First-principles data

- beta-Ga2O3 (C2/m), Al on Ga's site next to Be on Ga's site, charge 0, at a 6-fold site of Ga and a 4-fold site of Ga, C1 symmetry: HSE06 at r2SCAN's lattice ⟨d(Be–O)⟩ over 3 O neighbors of the defect Be 1.619 Å, ⟨d(Al–O)⟩ over 4 O neighbors of the defect Al 1.911 Å